Computed values

C12H10CoKN10 (C2/c, monoclinic) / r2SCAN+rVV10 / formation energy: -0.01 eV per atom
ZnMnS2 (P3m1) / r²SCAN / magnetic moment: 0.00 μB per atom
LaIr6Ge3Si (P-6m2, hexagonal) / r²SCAN / reflectance (450 nm): 47 % / reflectance (550 nm): 49 % / reflectance (633 nm): 48 % / reflectance (650 nm): 48 %
Ba5Mg2Sb5F (Cmcm, orthorhombic) / r2SCAN+rVV10 / energy above hull: 0.0 meV/atom / cohesive energy: 3.79 eV/atom / density: 5.10 g/cm³ / formation energy with spin-orbit coupling: -1.517 eV/atom
Mn4FeGa (C2/m, monoclinic) / r²SCAN / shear modulus: 69.9 GPa / Young's modulus: 170 GPa / Poisson ratio: 0.21 / density: 7.17 g/cm³ / hydrostatic bulk modulus: 98.7 GPa / universal anisotropy index: 1.9
SrCr3Ti4O12 (Im-3, cubic) / HSE06 / sizes of the largest moments within atomic spheres (Cr): 3.12 μB
Y5AlS4 (I4/m, tetragonal) / r²SCAN (remark: metallic, and in good metals electrons carry most of the heat) / bulk over shear modulus: 1.55 / longitudinal sound speed: 5.85 km/s / transverse sound speed: 3.44 km/s / mean sound speed: 3.82 km/s / Debye temperature: 403 K / minimum lattice thermal conductivity: 0.89 W/(m K)
Ta4WMo (P4/mmm, tetragonal) / r²SCAN / bulk modulus: 228 GPa
V4Cr3Pt (P4/mmm) / r²SCAN / nearest neighbours (V–Cr): 2.54 Å / nearest neighbours (V–Pt): 2.62 Å
SrWON2 (P1, triclinic) / HSE06 / computed least direct gap: 1.42 eV / computed band gap with spin-orbit coupling: 1.41 eV / computed least direct gap with spin-orbit coupling: 1.41 eV
Ba2SnS4 (Pna21) / r2SCAN+rVV10 / electron mass (along a): 3.3 m_e / electron mass (along b): 5.2 m_e / electron mass (along c): 8.8 m_e
C16H13N3S (P-1) / r2SCAN+rVV10 / distance to the next valence band: 0.01 eV
YIrCuGe2 (I-4m2, tetragonal) / r²SCAN / states at the Fermi level per eV per atom of its element (Y 4d): 0.91 / states at the Fermi level per eV per atom of its element (Ir 5d): 1.11 / states at the Fermi level per eV per atom of its element (Cu 3d): 0.25 / states at the Fermi level per eV per atom of its element (Ge 4s): 0.045 / states at the Fermi level per eV per atom of its element (Ge 4p): 0.41
Ba3P2Se8 (P-3m1) / r2SCAN+rVV10 / shear modulus: 17.9 GPa / Young's modulus: 46.0 GPa / Poisson ratio: 0.28 / density: 4.88 g/cm³ / hydrostatic bulk modulus: 35.2 GPa / universal anisotropy index: 0.68
K2Sb2Se3S (P1, triclinic) / HSE06 / computed least direct gap: 1.94 eV / computed band gap with spin-orbit coupling: 1.79 eV / computed least direct gap with spin-orbit coupling: 1.85 eV
FeI3Cl4 (Imm2, orthorhombic) / r2SCAN+U+rVV10 / field gradient Vzz (Fe): 3.27 ×10²¹ V/m² / field gradient's asymmetry (Fe): 0.91